Crystal & Case & Method & Remark & Initial-state Al 2p binding-energy shift from the perfect crystal (one atom 1.4 Å from the defect's centre) [eV] & Initial-state Al 2p binding-energy shift from the perfect crystal (one atom 2.2 Å from the defect's centre) [eV] & Initial-state Al 2p binding-energy shift from the perfect crystal (one atom 3.0 Å from the defect's centre, the 3rd highest in value of 3 sorts there) [eV] & Initial-state Al 2p binding-energy shift from the perfect crystal (one atom 3.0 Å from the defect's centre, the 2nd highest in value of 3 sorts there) [eV] & Initial-state Al 2p binding-energy shift from the perfect crystal (one atom 3.0 Å from the defect's centre, the highest in value of 3 sorts there) [eV] & Initial-state Al 2p binding-energy shift from the perfect crystal (one atom 3.1 Å from the defect's centre) [eV] \\
\hline
corundum (Al2O3) & (Cl_{O} + O_{i}) complex, in the q = +1 charge state & r2SCAN meta-GGA & such values missed their lab check, which had only other elements & 0.27 & 0.42 & 0.42 & 0.60 & 0.82 & 0.72 \\